Computed values

[AM05] barium copper silver oxide Ba₃Cu₂AgO₆ [No. 12] (remark: doubtful: it includes the strain energy of another functional's geometry): energy of mixing from BaCuO2 and BaAgO2 in the P4/mmm structure = -4.665 meV/atom